## W₄TiC₅ (tungsten titanium carbide) in Amm2, #38
HSE results
calculated band gap: 0.00 eV

## Li₃InAl₂S₆ (lithium indium aluminum sulfide) in I4̄, #82
GGA-PBEsol results
mean electron effective mass: 0.41 electron masses